Computed values

adsorbed CH3CHC on Ir(211) was studied in r2SCAN+rVV10//rev-vdW-DF2 (remark: the same calculation in rev-vdW-DF2 missed its lab check), where its reaction energy of formation from gaseous CH4 and gaseous H2 equals 1.89 eV.
Within HSE06, an O atom (bonded to 3 Al at 1.78 to 1.99 Å; 1.0 Å into the amorphous Al2O3 from the interface) in a stack of amorphous-Al2O3/β-Ga2O3(-201) stack (remark: one small model of the interface; the glass has partly ordered) is found to have an oxygen partial atomic charge (IAO scheme, ground state) of -0.88 e.
an extra Ru atom in amorphous Si2N2O (charge +3, mean over cells' lowest sites) was studied in r2SCAN (remark: a learned potential made the glass; the guest binds to a flaw of the glass in some cells), where its q_Bader(Ru) equals 1.14 e and its total spin moment of the cell equals 1.7 μ_B.
the surface reaction Al(CH3)ClF_ads → Al(CH3)F_ads + Cl_ads on IrAl(110), Al/Ir termination was studied in RPBE//rev-vdW-DF2, where its reaction barrier measured from the adsorbed reactant equals 0.39 eV and its transition-state energy referenced to the vapour-phase reactant equals -0.76 eV.
the aqueous cleavage of the Si-H bond of Si(OSiH3)(SiH3)(OH)-H (a cluster model of silicon with oxygen) by OH⁻ (explicit solvation by 3 further H2O, 1 mol dm⁻³ etchant, by an associative mechanism) was studied in DLPNO-CCSD(T)/CBS//B3LYP-D4 plus ωB97M-V/SMD solvation (remark: this method missed its lab check; the change with temperature is unreliable), where its log10 of the per-bond transition state theory rate in s⁻¹ at 80 °C in 1 M etchant equals 4.8.
Within HSE06-D3(BJ)//r2SCAN+rVV10, the etch step (*Si)3Si(OH) + HF(g) → (*Si)3SiF + H2O(g) (HF replacing OH) on Si(111), with one OH on each top Si atom (1.15 nm² cell) (remark: not checked against measurements) is found to have an E_ads before reaction (negative = bound) of -0.73 eV, a reaction energy from the separated reactants to the separated products of -0.27 eV, a ΔE_rxn (separated reactants → adsorbed products, before desorption) of -0.51 eV and a product desorption energy of 0.24 eV.
Within detailed balance with unit sticking on r2SCAN+rVV10//rev-vdW-DF2, the acetylacetonate species AlH2(acac) adsorbed on the (111) face of rhodium (acac: acetylacetonate) (remark: the same calculation in rev-vdW-DF2 missed its lab check on binding energies; some starts fell apart, so it may be short-lived; the slab's lower magnetic state isn't used) is found to have a log10 of the desorption rate constant in s⁻¹ at 200 °C of -16.7, a log10 of the desorption rate constant in s⁻¹ at 300 °C of -10.4 and a log10 of the desorption rate constant in s⁻¹ at 400 °C of -6.1.
Within HISS, V_O–2H complex near the interface of a-HfO2 on a-In3GaZn2O8 (distance from interface 1 into the amorphous In3GaZn2O8: 6.4 Å) (remark: one site in one model; the glass itself may hold the carrier; the passivant doesn't stay bonded at the defect; the same calculation in HSE06 missed its lab check) is found to have an E_t − E_v (+4/+2), a-In3GaZn2O8 of 3.11 eV.
Within r2SCAN, interstitial Mg in diamond-cubic Ge (space group Fd-3m) is found to have a nearest-neighbor Mg-Ge distance (charge state +2) of 2.58 angstrom.
the gas-phase dissociative electron attachment e⁻ + ReO2(OMe) → ReO2 + OCH3⁻ was studied in B2GP-PLYP-D3(BJ)//ωB97X-D3(BJ) (remark: not checked against measurements), where its reaction threshold energy from thermochemistry at 0 K equals 3.55 eV.
Within r2SCAN on HSE06 geometries, Tc on Ga's site in InGaZnO4 (space group P2/m) (Ga and Zn ordered in rows, charge +3, spin 1/2, about Cs symmetry, nucleus: O with 1 Tc at 1.84 Å and 3 In at 2.34 to 2.38 Å, 1.84 Å from the atom with the most spin) is found to have an eQV_zz/h at the ¹⁷O nucleus of 2.62 MHz and a site spin magnetisation (Voronoi-cell integration) of 0.080 electrons.
Within r2SCAN+rVV10 with HSE06 band edges, Sb_{Mo} in 2H-MoSe2 (space group P63/mmc) (under the most favourable growth conditions for the dopant, Δμ_Sb = -0.71 eV and Δμ_Mo = -2.25 eV relative to the elemental phases) (remark: not checked against measurements) is found to have a ΔE_f(q = +1) with the Fermi energy at the VBM of 3.15 eV, a ΔE_f(q = 0) with the Fermi energy at the VBM of 3.20 eV, a ΔE_f(q = -1) with the Fermi energy at the VBM of 3.70 eV, a ΔE_f(q = -2) with the Fermi energy at the VBM of 5.03 eV and a formation energy for E_F in the middle of the band gap of 3.01 eV.
The O atom (of those within 4 Å) whose 1s level changes most at an O vacancy holding two H (charge 0) in a-In2O3 was studied in HSE06 ΔSCF on r2SCAN geometries (remark: not checked against measurements; a learned potential made the glass; some sites aren't minima in HSE06; some sites include a lasting rearrangement of the glass), where its mean O 1s binding energy of 4 sites minus that of all O atoms in the defect-free film equals -0.07 eV, its XPS binding-energy shift of O 1s from the oxygen average in the defect-free film (lowest value among 4 sites) equals -0.35 eV, its ΔBE(O 1s) relative to the O mean in the defect-free film (max of 4 sites) equals 0.25 eV and its dispersion (1 s.d.) of oxygen 1s core-level shifts among 4 sites equals 0.25 eV.
wurtzite ZnO with Mg on 66.7% of the cation sites ((0001) film at -2% biaxial strain, one quasi-random Mg32Zn16O48 cell, uniform polarization reversal through the layered hexagonal structure) was studied in r2SCAN+rVV10, where its spontaneous polarisation along c, taken as half the switched charge equals 87.8 μC/cm2, its mean anion displacement relative to the cations equals 1.281 angstrom and its effective anion charge averaged over the switching path equals -1.97 e.
A surface Mo atom (bonded to 10 Mo, and to Cl of the adsorbate; level with the adsorbate-free surface's top heavy atom; one of 9 alike) beside reacted SnCl4 (split into Sn (on Mo) and 4 × Cl (on Mo)) on clean Mo(110) (at a coverage of 0.89/nm²) was studied in r2SCAN on r2SCAN+rVV10 geometries (remark: other products may be lower), where its Bader charge on Mo in the ground state equals 0.15 e, its Bader atomic charge q(Mo) in the core-hole final state, hole charge counted equals -0.28 e and its CLS_max − CLS_min for Mo 3d5/2 over like atoms (initial state) equals 0.06 eV.
Within transition-state theory on HSE06-D3(BJ)//r2SCAN+rVV10, the reaction O-H* + Ru(tmm)(CO)3 → O-Ru(CO)3(tmm·H)* (Ru(tmm)(CO)3 = tricarbonyl(trimethylenemethane)ruthenium) at a full inhibitor layer of acetylacetone (enol) (bound by Hacac + OH* → C5H7O2* + H2O; 2.8 per nm²), less one molecule per cell, on Cu2O(100) with 5.6 bridging OH per nm² (a model of copper's native oxide) (1.43 nm² cell, gas at 10 Pa) (remark: not checked against measurements; the product can fall back, so it assumes a further step that takes 1 s; with estimated vibrations) is found to have a common logarithm of the net per-site reaction rate in s⁻¹ at 150 °C, competition from other reactions ignored of -17.3, a common logarithm of the net per-site reaction rate in s⁻¹ at 250 °C, competition from other reactions ignored of -16.7 and a common logarithm of the net per-site reaction rate in s⁻¹ at 350 °C, competition from other reactions ignored of -16.2.
A Si atom (bonded to 4 F, and to Ni of the surface) of intact adsorbed SiF4 on bare NiAl(110) (coverage 1.08 per nm²) was studied in r2SCAN ΔSCF on r2SCAN+rVV10 geometries (remark: its lab check passed, but had no case like this; partly dissociated, with a bond stretched by over 18%), where its Si 2p3/2 XPS peak position on a Fermi-referenced binding-energy scale calibrated with one measured line equals 102.09 eV.
Within r2SCAN ΔSCF on r2SCAN+rVV10 geometries, an Al atom (bonded to 3 C) of gaseous triisopropylaluminium (Al(iPr)3) (one molecule in free space) (remark: its lab check passed, but lacked some of these elements; its calibration, in a metal, may not carry over) is found to have a binding energy E_b of the aluminum 2p3/2 level with respect to the vacuum level on a scale anchored to one measured peak of 78.66 eV.
An O atom (bonded to 3 Si at 1.76 to 1.79 Å; 2.5 Å from the defect's centre; 2.3 Å into the Si from the interface) at interstitial H (charge +1; 0.9 Å into the Si from the interface) in a stack of Si4O5N2/Si(001) was studied in HSE06 ΔSCF (remark: atoms' shifts narrowly missed their lab check; one small model of the interface), where its change in the same atom's O 1s binding energy on introducing the defect equals 2.17 eV.
Within HSE06 (partly with r2SCAN force constants) + T-matrix, Fe_{C} in 3C-SiC (space group F-43m) (defect charge +2, spin moment 2 μ_B, off-center Fe in a vacancy-interstitial-like configuration) (remark: not checked against measurements; the defect's scattering is probably a little low; a weak resonance can come from the cell's size; leaves out scattering by the defect's spin or reorientation; from a small supercell, whose images affect the defect strongly) is found to have a resonance frequency for phonon scattering of 4.0 THz.
Within r2SCAN, a Zn atom (bonded to 5 O; 3.98 Å from the defect) at an O vacancy holding two H (charge +2; as one H on metal and a hydroxyl; the missing O was bonded to 3 In and 1 Zn; nearest metals In at 2.0 Å, In at 2.5 Å, In at 2.6 Å, Zn at 2.6 Å and In at 3.6 Å) in amorphous 5:1:3 indium-gallium-zinc oxide (remark: such values missed their lab check; a learned potential made the glass) is found to have a ⁶⁷Zn C_Q of 13.4 MHz and an asymmetry η_Q of the quadrupole coupling tensor of 0.41.
Within RPBE//rev-vdW-DF2, SiOH on CsCl-type RuSi(110) terminated by both Ru and Si (remark: the same calculation in rev-vdW-DF2 missed its lab check) is found to have a formation energy (gas-phase references: H2O, SiH4, H2) of -1.02 eV.
Within HSE06-D3(BJ)//r2SCAN+rVV10, the reaction SiH4(g) → SiH3* + H* (dissociative adsorption; SiH3 goes to the P atom and H to the Ga atom) at two bonded surface atoms (bare Ga and bare P) on clean GaP(110) (1.25 nm² cell) (remark: r2SCAN+rVV10 missed its lab check on barriers) is found to have a reaction barrier with respect to the adsorbed initial state of 1.07 eV, an E_TS relative to the separated reactants of 0.58 eV, a reverse activation barrier E_a,r of 1.66 eV and an effective activation barrier E_eff (maximum height of any state above any preceding state) of 1.07 eV.
Within ωB97M-V//ωB97X-D3(BJ), electron ionization of gaseous ZrCl3(NH2) with neutral loss of ZrCl3 to leave NH2⁺ and 2 free electrons (remark: not checked against measurements) is found to have a reaction threshold energy from thermochemistry at 0 K of 15.34 eV.